Simulation summary

1. UCrSe4 in P2/m, monoclinic: r2SCAN+rVV10 mean Cr Bader volume 11.1 Å^3, mean U Bader volume 19.3 Å^3, mean Se Bader volume 31.4 Å^3
2. Ti4Li8O11 in P1, triclinic: r2SCAN+U mean Li Bader volume 3.0 Å^3, mean Ti Bader volume 9.0 Å^3, mean O Bader volume 13.9 Å^3
3. Cs2LiVCl6 in P-3m1: r2SCAN+U+rVV10 mean Cs Bader volume 36.0 Å^3, mean Li Bader volume 3.4 Å^3, mean V Bader volume 9.2 Å^3, mean Cl Bader volume 29.9 Å^3
4. GaHo in Cmcm, orthorhombic: r2SCAN meta-GGA mean Ho Bader volume 18.9 Å^3, mean Ga Bader volume 27.6 Å^3
5. AuCuCaSr in Amm2, orthorhombic: r2SCAN meta-GGA mean Sr Bader volume 21.1 Å^3, mean Ca Bader volume 16.8 Å^3, mean Cu Bader volume 30.6 Å^3, mean Au Bader volume 38.2 Å^3
6. NaCo2Mo2O10H3 in C2/m: r2SCAN+U mean Na Bader volume 8.7 Å^3, mean Co Bader volume 9.2 Å^3, mean Mo Bader volume 10.6 Å^3, mean O Bader volume 15.0 Å^3, mean H Bader volume 1.5 Å^3
7. TaAuCs2Se4 in Fddd, orthorhombic: r2SCAN+rVV10 mean Cs Bader volume 39.4 Å^3, mean Au Bader volume 26.2 Å^3, mean Ta Bader volume 15.4 Å^3, mean Se Bader volume 37.2 Å^3
8. K6RhF12 in P-1: r2SCAN meta-GGA mean K Bader volume 19.9 Å^3, mean Rh Bader volume 10.5 Å^3, mean F Bader volume 17.0 Å^3
9. NiMgGe2O6 in C2/c, monoclinic: r2SCAN+U mean Mg Bader volume 4.7 Å^3, mean Ni Bader volume 8.7 Å^3, mean Ge Bader volume 7.8 Å^3, mean O Bader volume 13.2 Å^3
10. Tl5SbO5 in Cmc21: r2SCAN meta-GGA mean Tl Bader volume 29.2 Å^3, mean Sb Bader volume 9.3 Å^3, mean O Bader volume 13.7 Å^3
11. Sn2NiSc in Cmcm, orthorhombic: r2SCAN meta-GGA mean Sc Bader volume 12.7 Å^3, mean Ni Bader volume 16.3 Å^3, mean Sn Bader volume 24.5 Å^3
12. Ga3Cu2Zr in Cmmm, orthorhombic: r2SCAN meta-GGA mean Zr Bader volume 14.5 Å^3, mean Cu Bader volume 13.9 Å^3, mean Ga Bader volume 16.3 Å^3
13. Ru4MoSc3 in R-3m, rhombohedral: r2SCAN meta-GGA mean Sc Bader volume 9.7 Å^3, mean Mo Bader volume 14.7 Å^3, mean Ru Bader volume 20.7 Å^3
14. PdSrAs in P63/mmc, hexagonal: r2SCAN meta-GGA mean Sr Bader volume 19.1 Å^3, mean Pd Bader volume 24.6 Å^3, mean As Bader volume 27.5 Å^3
15. Sr3GeSe4 in Pmm2, orthorhombic: r2SCAN+rVV10 mean Sr Bader volume 19.2 Å^3, mean Ge Bader volume 22.4 Å^3, mean Se Bader volume 38.0 Å^3
16. Ca2BN2F in Pnma: r2SCAN meta-GGA mean Ca Bader volume 12.2 Å^3, mean B Bader volume 3.5 Å^3, mean N Bader volume 20.1 Å^3, mean F Bader volume 14.9 Å^3